Simulation summary

amorphous Si₂₄Te₂₆Se₅₀ (at.%) was studied in r²SCAN+rVV10 (remark: a learned potential made the glass; this method failed its lab check; its conductivities tend to be low), where its κAF(100 K) equals 0.110 W m⁻¹ K⁻¹, its κAF(150 K) equals 0.117 W m⁻¹ K⁻¹, its κAF(200 K) equals 0.121 W m⁻¹ K⁻¹, its κAF(250 K) equals 0.124 W m⁻¹ K⁻¹, its κAF(400 K) equals 0.128 W m⁻¹ K⁻¹ and its κAF(500 K) equals 0.129 W m⁻¹ K⁻¹.